Simulation summary

Compound & Symmetry & Method & Cell volume per atom [Å3/atom] \\
\hline
GeSiO$_{4}$ & Cmmm, orthorhombic & PET-MAD-S 1.6 (machine-learned potential) & 9 \\
CdIn2Se4 & C2 & DFT-PBEsol & 28 \\